Task: estimate the HSE06 ΔSCF result for a Si atom (bonded to 3 O at 1.63 to 1.64 Å and 1 Si at 2.42 Å; 1.4 Å from the defect's centre; 3.9 Å into the amorphous SiO2 from the interface) at an O vacancy (charge 0; 3.1 Å into the amorphous SiO2 from the interface) in a stack of SiO2/Si(001) stack (remark: atoms' shifts narrowly missed their lab check; one small model of the interface; the frozen core made Si's shifts 12% too large in test molecules).
Answer: core-level Si 2p binding-energy shift (relative to the same atom without the defect) -0.70 eV